Calculated properties

Crystal; Symmetry; Case; Theory; Remark; Result
rutile GeO2; P42/mnm; +6.75% shear strain between [100] and [001]; PET-MAD-S 1.6 (machine-learned potential); -; "energy relative to the unstrained cell 20.48 meV/atom; shear stress 10.36 GPa"
WMoS3Te; P3m1; -4.5% biaxial strain in the (0001) plane; PBE+D3(BJ); -; "energy relative to the unstrained cell 68.89 meV/atom; mean in-plane stress, positive in tension -14.00 GPa"
olivine FeLiPO₄; -; +1.6% equibiaxial strain in (100); PET-OMat-S (machine-learned potential); not the ground state; "energy relative to the unstrained cell 2.536 meV/atom; mean in-plane stress, positive in tension 2.297 GPa"
NbSi5C6; P3m1; -0.8% biaxial strain in the (0001) plane; PET-OMat-S (machine-learned potential); -; "energy relative to the unstrained cell 2.358 meV/atom; mean in-plane stress, positive in tension -4.311 GPa"
SnSi5Ge6; P3m1; +3% biaxial strain in the (0001) plane; DFT (PBEsol); -; "energy relative to the unstrained cell 20.48 meV/atom; mean in-plane stress, positive in tension 4.708 GPa"
ilmenite NaSbO3; R-3; +1% biaxial strain in the (0001) plane, other dimensions held; DFT-LDA; -; "energy relative to the unstrained cell 2.443 meV/atom; mean in-plane stress, positive in tension 2.991 GPa"
ZrN (zirconium nitride); P6₃/mmc, no. 194; under biaxial strain of -1.5% in the (11-20) plane, other dimensions fixed; PET-MAD-S 1.6 (machine-learned potential); -; "energy relative to the unstrained cell 10.66 meV/atom; mean in-plane stress, positive in tension -9.768 GPa"
RhCo3; Cmmm; +0.8% biaxial strain in the (010) plane; MACE-MPA-0 (machine-learned potential); -; "energy relative to the unstrained cell 1.335 meV/atom; mean in-plane stress, positive in tension 2.176 GPa"
PtNi₃Si₄ (platinum nickel silicide); Pm, no. 6; under biaxial strain of -1.5% in the (001) plane, other dimensions fixed; PET-OMat-S (machine-learned potential); -; "energy relative to the unstrained cell 7.527 meV/atom; mean in-plane stress, positive in tension -6.419 GPa"
VTaC₂ (vanadium tantalum carbide); R-3m, no. 166; -0.5% equibiaxial strain in (0001); PET-MAD-S 1.6 (machine-learned potential); -; "energy relative to the unstrained cell 0.726 meV/atom; mean in-plane stress, positive in tension -2.277 GPa"
Th-Tl compound Th₃Tl₅; Cmcm, no. 63; under biaxial strain of +1% in the (001) plane, other dimensions fixed; MACE-MPA-0 (machine-learned potential); -; "energy relative to the unstrained cell 2.740 meV/atom; mean in-plane stress, positive in tension 1.477 GPa"
Ba₂CaMoO₆ (barium calcium molybdenum oxide); Fm-3m, no. 225; +1.5% equibiaxial strain in (001); PET-OMat-S (machine-learned potential); -; "energy relative to the unstrained cell 4.736 meV/atom; mean in-plane stress, positive in tension 3.204 GPa"
ordered Zr₀.₅Ti₀.₅Si; Pmn2₁, no. 31; under biaxial strain of +1% in the (001) plane, other dimensions fixed; MACE-MPA-0 (machine-learned potential); -; "energy relative to the unstrained cell 3.657 meV/atom; mean in-plane stress, positive in tension 3.531 GPa"
beta-quartz SiO₂; -; +0.75% equibiaxial strain in (10-10); Tersoff (force field); -; "energy relative to the unstrained cell 0.757 meV/atom; mean in-plane stress, positive in tension 1.133 GPa"
ordered Ge₀.₂₅Si₀.₇₅O₂; C2, no. 5; +2% equibiaxial strain in (001); MACE-MPA-0+D3(BJ) (machine-learned potential); -; "energy relative to the unstrained cell 2.095 meV/atom; mean in-plane stress, positive in tension 1.120 GPa"
LiAsF₆; R-3, no. 148; under uniaxial strain of -1% in the [11-20] direction; DFT (PBEsol); -; "energy relative to the unstrained cell 0.177 meV/atom; uniaxial stress, positive in tension -0.301 GPa"